formula; space group; system; method; remark; lowest principal value of the elastic dipole difference, saddle point minus orientation-averaged ground state (positive = expansive) [eV]; intermediate principal component of the activation elastic dipole, saddle point minus orientation-averaged ground state (positive if it expands the crystal) [eV]; largest eigenvalue of ΔPij = Pij(saddle) − ⟨Pij(ground state)⟩ averaged over orientations (positive for lattice expansion) [eV]
monoclinic HfO2; P21/c; Ru migration by the interstitial mechanism, path: the lowest for long-range travel within one plane, charge +1; DFT (r2SCAN); "the supercell may bias an open shell's anisotropy; not checked against measurements"; -2.5; 15.2; 29.1
4H-SiC; -; Pt hopping between interstitial positions, path: the lowest for long-range travel within one plane, charge 0; DFT (r2SCAN); not checked against measurements; -10.0; 3.0; 13.1
fcc Ag; -; migration of the Ti(Ag)–V(Ag) pair, path: the lowest for long-range travel; RPBE; "a rival form or path lies close; the same calculation in PBEsol missed its lab check"; -1.5; -0.1; 4.4
alpha-quartz SiO2; P3221; Cr migration by the interstitial mechanism, path: the lowest for long-range travel along one line, charge 0; hybrid DFT (HSE06); "a rival form or path lies close; the supercell may bias an open shell's anisotropy; not checked against measurements"; -9.0; -0.2; 0.9
body-centered cubic Nb; -; migration of the Mn(Nb)–V(Nb) pair, path: the lowest for long-range travel; DFT (PBEsol); "an unconfirmed saddle; this method missed its lab check"; 0.6; 6.9; 6.9
C54 TiSi2; -; migration of the Ag(Ti)–V(Ti) pair, path: the lowest for long-range travel along one line; RPBE; "a rival form or path lies close; not checked against measurements"; -0.2; 6.1; 17.0
alpha-Al; -; B hopping between interstitial positions, path: the lowest for long-range travel; DFT (PBEsol); this method missed its lab check; -3.0; -0.3; 10.3
beta-Si3N4; -; Ca hopping between interstitial positions, path: the lowest for long-range travel along one line, charge +2; DFT (PBEsol); not checked against measurements; -0.2; 1.2; 1.2
bixbyite In2O3; -; H hopping between interstitial positions, path: the lowest for long-range travel, charge +1; hybrid DFT (HSE06); not checked against measurements; -1.5; 1.4; 5.4
wurtzite GaN; P63mc; W migration by the interstitial mechanism, path: the lowest for long-range travel within one plane, charge +2; hybrid DFT (HSE06); "a rival form or path lies close; the supercell may bias an open shell's anisotropy; not checked against measurements"; -10.5; 3.2; 9.0
β-Ga2O3; -; migration of the Ge(Ga)–V(Ga) pair, path: the lowest for long-range travel along one line, charge -2; DFT (PBEsol); not checked against measurements; -11.0; -3.6; 7.0
B31 NiSi; -; migration of the Nb(Ni)–V(Ni) pair, path: the lowest for long-range travel along one line; DFT (r2SCAN); "a rival form or path lies close; not checked against measurements"; -4.1; -1.2; 17.2
face-centered cubic Au; -; migration of the Pt(Au)–V(Au) pair, path: the lowest for long-range travel; RPBE; "a rival form or path lies close; the same calculation in PBEsol missed its lab check"; 0.7; 1.7; 6.5
cubic Y2O3; -; Ge hopping between interstitial positions, path: the lowest for long-range travel, charge 0; DFT (PBEsol); "a rival form or path lies close; not checked against measurements"; -6.7; 0.7; 9.1
alpha-Ti; P63/mmc; F migration by the interstitial mechanism, path: the lowest for long-range travel; RPBE; the same calculation in PBEsol missed its lab check; 2.7; 4.0; 4.1
fluorite-type CoSi2; Fm-3m; migration of the Ti(Co)–V(Co) pair, path: the lowest for long-range travel; DFT (r2SCAN); not checked against measurements; 1.0; 10.8; 15.3
hexagonal close-packed Ru; -; migration of the Zn(Ru)–V(Ru) pair, path: the lowest for long-range travel; DFT (PBEsol); "a rival form or path lies close; this method missed its lab check"; -1.7; 0.1; 12.7
cubic diamond (C); -; Cl hopping between interstitial positions, path: the lowest for long-range travel, charge +1; hybrid DFT (HSE06); the same calculation in r2SCAN missed its lab check; -25.1; -3.0; 27.9
B1 MgO; -; H hopping between interstitial positions, path: the lowest for long-range travel, charge +1; DFT (PBEsol); "a rival form or path lies close; not checked against measurements"; -5.9; -2.3; 7.1
wurtzite AlN; P63mc; migration of the C(N)–V(N) pair, path: the lowest for long-range travel within one plane, charge 0; DFT (PBEsol); "a rival form or path lies close; not checked against measurements"; -0.9; 1.1; 16.9
zinc-blende Si0.5Ge0.5; F-43m; B hopping between interstitial positions, an ordered alloy, path: the lowest for long-range travel, charge +1; DFT (r2SCAN); "a rival form or path lies close; not checked against measurements"; -9.9; -7.7; 10.0
diamond cubic Si; -; Ni hopping between interstitial positions, path: the lowest for long-range travel, charge 0; DFT (PBEsol); "a rival form or path lies close; the same calculation in r2SCAN missed its lab check"; -2.4; -1.8; -1.6
Mo; Im-3m; migration of the Au(Mo)–V(Mo) pair, path: the lowest for long-range travel; RPBE; the same calculation in PBEsol missed its lab check; -2.5; 1.3; 4.1
Ge-I; -; Mg hopping between interstitial positions, path: the lowest for long-range travel, charge +2; DFT (PBEsol); the same calculation in r2SCAN missed its lab check; -1.0; 3.8; 3.8
zinc-blende GaAs; F-43m; Mg hopping between interstitial positions, path: the lowest for long-range travel, charge +2; DFT (PBEsol); "a rival form or path lies close; the same calculation in r2SCAN missed its lab check"; -1.7; 3.1; 3.1
InGaZnO4; P2/m; Fe hopping between interstitial positions, with its cations ordered, path: the lowest for long-range travel along one line, charge +2; hybrid DFT (HSE06); "a rival form or path lies close; the supercell may bias an open shell's anisotropy; not checked against measurements"; -4.6; -2.7; -0.5
rock-salt ZrN; Fm-3m; F migration by the interstitial mechanism, path: the lowest for long-range travel; RPBE; not checked against measurements; -13.9; 13.3; 19.1
face-centered cubic Rh; -; migration of the Cu(Rh)–V(Rh) pair, path: the lowest for long-range travel; RPBE; "a rival form or path lies close; the same calculation in PBEsol missed its lab check"; -0.7; 0.5; 9.9
α-W; -; migration of the Co(W)–V(W) pair, path: the lowest for long-range travel; DFT (PBEsol); this method missed its lab check; -5.9; 1.9; 2.3
cubic Sc2O3; Ia-3; migration of the B(Sc)–V(Sc) pair, path: the lowest for long-range travel, charge -3; DFT (PBEsol); "a rival form or path lies close; not checked against measurements"; -9.2; -3.7; 9.8
hafnon (HfSiO4); -; W hopping between interstitial positions, path: the lowest for long-range travel along one line, charge +2; DFT (PBEsol); "the supercell may bias an open shell's anisotropy; not checked against measurements"; -3.8; 4.0; 9.4
rock-salt TiN; Fm-3m; Sn migration by the vacancy mechanism, path: the lowest for long-range travel, on Ti's site, paired with a vacancy of Ti; DFT (r2SCAN); "a rival form or path lies close; not checked against measurements"; 5.0; 6.7; 26.6